## InAl5Sb6 (space group C222, No. 21), neutral H at an interstitial site (H_{i}), 24-atom supercell, referenced to the pure elements
PBEsol results
defect formation enthalpy ΔH_f: 1.2 eV

## HfCo4Al8 (space group C2/m, No. 12), neutral antisite Co on the Al sublattice (Co_{Al}) (next to 6 Al and 4 Co), 26-atom supercell, referenced to the pure elements
SevenNet-0 (machine-learned potential) results
defect formation enthalpy ΔH_f: 0.4 eV

## Ga2InN3 (space group P-3m1, No. 164), neutral O at an interstitial site (O_{i}), 24-atom supercell, referenced to the pure elements
LAK results
remark: doubtful: it includes the strain energy of another functional's geometry
defect formation enthalpy ΔH_f: 1.7 eV

## TaAsO5 (space group Pnma, No. 62), neutral O vacancy (V_{O}) (site 1 of 4), 28-atom supercell, referenced to the pure elements
revTPSS results
remark: doubtful: it includes the strain energy of another functional's geometry
defect formation enthalpy ΔH_f: 2.4 eV

## ordered W0.5Mo0.5Al5 (space group P312, No. 149), neutral Al vacancy (V_{Al}) (site 2 of 5), 36-atom supercell, referenced to the pure elements
PBEsol results
remark: doubtful: it includes the strain energy of another functional's geometry
defect formation enthalpy ΔH_f: 2.0 eV

## WN (space group P63/mmc), neutral W vacancy (site 2 of 2), 32-atom cell, N-rich
PET-OMAD-S (machine-learned potential) results
defect formation enthalpy ΔH_f: -2.3 eV

## TaFeSb (space group I-4m2, No. 119), neutral Sb vacancy (V_{Sb}), biaxial ε_∥ = -0.5%, (001) plane in the ordered lattice's basis, cell size 24 atoms, μ_i at pure-element values
PBEsol results
defect formation enthalpy ΔH_f: 6.0 eV

## willemite-II silicon nitride (space group I-43d, No. 220), neutral Si vacancy (V_{Si}), N-rich environment, 28 atoms per supercell
PBEsol+D3 results
remark: doubtful: it includes the strain energy of another functional's geometry
defect formation enthalpy ΔH_f: 7.5 eV

## GaAl3PAs3 (space group Pm, No. 6), neutral Al vacancy (V_{Al}) (next to 4 As), 32-atom supercell, referenced to the pure elements
PET-OMat-S (machine-learned potential) results
defect formation enthalpy ΔH_f: 3.8 eV

## CsOs2O6 (space group I4_1/amd, No. 141), neutral Os vacancy (V_{Os}), 36-atom supercell, referenced to the pure elements
SCAN results
remark: doubtful: it includes the strain energy of another functional's geometry
defect formation enthalpy ΔH_f: 3.7 eV

## C15 yttrium dialuminide, neutral Y vacancy (V_{Y}), Al-rich environment, 24 atoms per supercell
BLYP results
remark: doubtful: it includes the strain energy of another functional's geometry
defect formation enthalpy ΔH_f: -0.4 eV

## Sc4YN5 (space group C2/m, No. 12), neutral N vacancy (V_{N}) (next to 4 Sc and 2 Y), 50-atom supercell, referenced to the pure elements
r2SCAN results
defect formation enthalpy ΔH_f: 3.7 eV

## ζ-Fe2N-type tungsten semicarbide, neutral C vacancy (V_{C}), W-rich environment, 24 atoms per supercell
PET-OMAD-S (machine-learned potential) results
defect formation enthalpy ΔH_f: 0.6 eV

## HfGe2Si3N8 (space group C2, No. 5), neutral Ge vacancy (V_{Ge}), 28-atom supercell, referenced to the pure elements
r2SCAN results
remark: doubtful
defect formation enthalpy ΔH_f: 5.7 eV

## ScSn3 (space group P63/mmc), neutral Sc vacancy, 24-atom cell, Sc-rich
MACE-MPA-0 (machine-learned potential) results
defect formation enthalpy ΔH_f: 1.3 eV

## ordered Sn0.25Si0.25Ge0.5 (space group P-4m2, No. 115), neutral antisite Si on the Ge sublattice (Si_{Ge}), 32-atom supercell, referenced to the pure elements
PBE results
defect formation enthalpy ΔH_f: 0.1 eV